DFT results

AuLa [Cmcm, #63], substitutional K impurity at the La site, 1 out of 12
functional: vdW-DF-C09
average DOS within approximately ±0.4 eV of the Fermi level: 0.830 states/eV per atom

NbTiCN [R3m, #160]
functional: MACE-MPA-0 (machine-learned potential)
formation energy per atom: -1.08 eV per atom

Cu2H [C2/m], neutral Cu vacancy, 36-atom cell, H-rich
functional: PBE
ΔEf: 0.55 eV

zinc-blende SiGe, (110)-oriented surface, H-capped slab of thickness 7.9 Å
functional: HSE06
electron affinity χ: 3.06 eV